1. Al₂AgRbBr₈ (P3̄): r2SCAN+rVV10 ΔE(VB1–VB2) 0.00 eV